Crystal & Symmetry & System & Theory & Result \\
\hline
TiCoNiCu & - & (110) film, about 8 Å thick, with Mo for the outermost Cu & PBEsol & mean nearest-neighbour (NN) spacing 2.413 Å; geometric thickness (center to center of the outermost atoms) 6.907 Å; substituent–host NN distance in the slab 2.357 Å \\
La3NTeSe & #11 & (110) surface plane, 3.8 Å film & r2SCAN & mean nearest-neighbour (NN) spacing 2.619 Å; z_max − z_min of the slab's atomic positions 2.810 Å; min. internuclear distance 2.148 Å \\
ordered IrIn0.2Al0.8 & #123 & (110) surface plane, 8.4 Å film & r2SCAN & mean nearest-neighbour (NN) spacing 2.561 Å; z_max − z_min of the slab's atomic positions 7.027 Å; min. internuclear distance 2.493 Å \\
AlCu3Ti2 & #65 & (100) surface plane, 6.2 Å film & PBEsol & mean nearest-neighbour (NN) spacing 2.535 Å; z_max − z_min of the slab's atomic positions 4.169 Å; min. internuclear distance 2.464 Å \\
CoZrSi & #129 & (100) surface plane, 16.7 Å film & r2SCAN & mean nearest-neighbour (NN) spacing 2.425 Å; z_max − z_min of the slab's atomic positions 15.18 Å; min. internuclear distance 2.237 Å \\
Al2AuZr2 & #127 & (100) surface plane, 9.8 Å film & r2SCAN & mean nearest-neighbour (NN) spacing 2.680 Å; z_max − z_min of the slab's atomic positions 8.779 Å; min. internuclear distance 2.524 Å \\
MgBa2SeO6 & #225 & (110) surface plane, 5.6 Å film & HSE06 & mean nearest-neighbour (NN) spacing 1.982 Å; z_max − z_min of the slab's atomic positions 5.023 Å; min. internuclear distance 1.695 Å \\
Ga2InP3 & #12 & (100) surface plane, 11.9 Å film & HSE06 & mean nearest-neighbour (NN) spacing 2.342 Å; z_max − z_min of the slab's atomic positions 10.97 Å; min. internuclear distance 2.197 Å \\